Calculated properties

| crystal | symmetry | system | method | result |
|---|---|---|---|---|
| monoclinic HfO₂ | P2₁/c | complex of a sulfur substitutional on oxygen and a zirconium substitutional on hafnium, charge -1, spin 1/2, on the O site with 3 Hf at a mean 2.08 Å, about C1 symmetry, nucleus: Hf with 6 O at 2.04 to 2.34 Å and 1 S at 2.37 Å, 4.47 Å from the atom with the most spin | DFT-HSE06 | net spin on the atom (in its Voronoi cell) 0.004 electrons; net d spin on the atom (in its PAW sphere) 0.002 electrons |
| 4H-SiC | - | complex of a boron substitutional on silicon and a magnesium substitutional on silicon, 4H polytype, charge +1, spin 1, on the quasi-cubic site of Si and the quasi-cubic site of Si, about C1 symmetry, nucleus: Mg with 4 C at 2.15 to 2.29 Å, part of the defect, 2.15 Å from the atom with the most spin | DFT-HSE06 | net spin on the atom (in its Voronoi cell) 0.087 electrons; net s spin on the atom (in its PAW sphere) -0.012 electrons; net p spin on the atom (in its PAW sphere) 0.032 electrons; net d spin on the atom (in its PAW sphere) 0.013 electrons |